DFT results

1. alpha-Al2O3 [R-3c], C on Al's site next to La on Al's site, charge 0, spin 1/2, about C1 symmetry, nucleus: O with 3 Al at 1.79 to 1.84 Å, 2.45 Å from the atom with the most spin: r2SCAN on HSE06 geometries (remark: in a test radical the isotropic part was over 25% off the all-electron value) isotropic ¹⁷O hyperfine coupling a -21.4 MHz, axial ¹⁷O hyperfine coupling b (A∥ = a + 2b) -5.79 MHz
2. ferroelectric orthorhombic HfO2, V_O-Zr_Hf, charge +1, spin 1/2, on the O site with 3 Hf at a mean 2.10 Å, about C1 symmetry, nucleus: O with 3 Hf at 2.13 to 2.27 Å and 1 Zr at 2.16 Å, 2.16 Å from the atom with the most spin: DD-PBE0 on HSE06 geometries (remark: the electron may be partly the host's own) isotropic ¹⁷O hyperfine coupling a -13.5 MHz, axial ¹⁷O hyperfine coupling b (A∥ = a + 2b) -2.14 MHz, quadrupole coupling eQVzz/h of ¹⁷O -1.21 MHz, net spin on the atom (in its Voronoi cell) 0.014 electrons